DFT results

At the GGA-PBEsol level, scandium aluminum nitride (ScAlN2) in P-4m2, #115 shows a static dielectric constant ε_0 of 11.1.

At the GGA-PBEsol level, scandium aluminum nitride (ScAl2N3) in I-4m2, #119 shows a static dielectric constant ε_0 of 10.3.

According to GGA-PBEsol, Al4AsSb3 in P-43m, #215 (remark: doubtful) has a static dielectric constant ε_0 of 13.2.

At the GGA-PBEsol level, AsO8PY2 in I-4m2, #119 shows a static dielectric constant ε_0 of 9.8.

According to GGA-PBEsol, yttrium scandium indium nitride (YSc2InN4) in Cmmm, #65 (remark: doubtful) has a static dielectric constant ε_0 of 103.8.

At the GGA-PBEsol level, Ag2O3Si in Cmcm, #63 (remark: doubtful) shows a static dielectric constant ε_0 of 10.3.

According to GGA-PBEsol, beryllium zinc sulfide (BeZnS2) in P3m1, #156 has a static dielectric constant ε_0 of 8.1.

At the GGA-PBEsol level, yttrium tantalum sulfide (YTaS4) in P2/c, #13 (remark: doubtful) shows a static dielectric constant ε_0 of 22.2.